iron cobaltite (P4<sub>1</sub>22) was studied in HSE, where its calculated smallest valence-to-conduction band separation at the same k-point equals 3.26 eV.
Within r2SCAN with HSE06 band edges, La at the Ba position in barium zinc niobate (P-3m1) (Wyckoff site 1a, (x, y, z) = (0, 0, 0), atomic chemical potentials minimizing the defect formation energy) (remark: further charges may be stable) is found to have a formation energy (E<sub>F</sub> = E<sub>g</sub>/2) of -0.76 eV.
a bismuth telluride/antimony telluride van der Waals heterostructure was studied in r2SCAN+rVV10 with HSE06 band edges (remark: unreliable, as it has next to no gap; this method failed a lab check: barrier for holes), where its valence band offset of Sb<sub>2</sub>Te<sub>3</sub> with respect to Bi<sub>2</sub>Te<sub>3</sub> equals 0.386 eV.
AlZrFe<sub>2</sub> (Fm-3m) was studied in r2SCAN + SOC, where its orbital moment μ<sub>L</sub> of Fe for spins parallel to the c axis equals 0.059 μB and its Fe orbital moment for magnetization along the a axis equals 0.061 μB.
HfIrPt (Cmcm) was studied in r²SCAN, where its magnitude of the Ir quadrupole coupling constant equals 400 MHz, its Ir NQR frequency ν<sub>NQR</sub> (highest line) equals 228 MHz, its V<sub>zz</sub>(Pt) equals -33.5 ×10²¹ V/m² and its quadrupole asymmetry parameter for platinum equals 0.64.
MnPt3Zn4 (I4/mmm) was studied in r2SCAN + SOC, where its orbital moment μ<sub>L</sub> of Mn for spins parallel to the c axis equals 0.029 μB and its Mn orbital moment for magnetization along the a axis equals 0.007 μB.
Within HSE06 + SOC, Rb2Au3Tl (Pmma) is found to have a thermoelectric power of the undoped crystal parallel to the c axis at room temperature of -9 uV/K.
FeMnV<sub>3</sub> (C2/m) was studied in r2SCAN + SOC, where its magnetocrystalline anisotropy K equals 0.030 MJ/m³ and its E<sub>MCA</sub> equals 0.0023 meV per magnetic atom.
a film of barium germanate (001) on lead sulfide (100) was studied in r2SCAN+rVV10 with HSE06 band edges (remark: this method missed its lab check), where its conduction band offset of BaGeO<sub>3</sub> with respect to PbS equals 1.80 eV.
CaMn4O8 (R-3m) was studied in r²SCAN, where its Curie temp. equals 159 K, its T<sub>MF</sub> equals 279 K, its paramagnetic Curie temperature θ<sub>p</sub> equals -124 K, its magnon bandwidth W equals 56 meV, its magnon stiffness equals 123 meV Å² and its exchange stiffness coefficient equals 1.2 pJ/m.
Within r²SCAN, Sn<sub>2</sub>Au<sub>2</sub>Ba (I4/mmm) is found to have a magnitude of the Au quadrupole coupling constant of 103 MHz and an Au NQR frequency ν<sub>NQR</sub> (highest line) of 51.7 MHz.
Within r2SCAN+rVV10, Zn<sub>2</sub>HgK<sub>2</sub>Br<sub>6</sub> (P-1) is found to have a V<sub>zz</sub>(Hg) of -7.37 ×10²¹ V/m² and a quadrupole asymmetry parameter for mercury of 0.81.
Sr2Pt2Ga (C2/c) was studied in r²SCAN, where its V<sub>zz</sub>(Pt) equals 32.9 ×10²¹ V/m² and its quadrupole asymmetry parameter for platinum equals 0.86.
Within r2SCAN + SOC, Mn6NiPt (P4/mmm) is found to have a magnetocrystalline anisotropy K of -0.35 MJ/m³ and an E<sub>MCA</sub> of -0.040 meV per magnetic atom.
Within r2SCAN with HSE06 band edges, a Cd-on-N antisite defect in cadmium cyanamide (R-3m) (remark: further charges may be stable) is found to have a no. of unpaired electrons for defect charge -2 of 1.
AuIrZr<sub>4</sub> (F-43m) was studied in r²SCAN, where its V<sub>zz</sub>(Ir) equals 39.2 ×10²¹ V/m², its quadrupole asymmetry parameter for iridium equals 0.00, its magnitude of the Ir quadrupole coupling constant equals 773 MHz, its Ir NQR frequency ν<sub>NQR</sub> (highest line) equals 387 MHz, its V<sub>zz</sub>(Au) equals 14.2 ×10²¹ V/m² and its quadrupole asymmetry parameter for gold equals 0.00.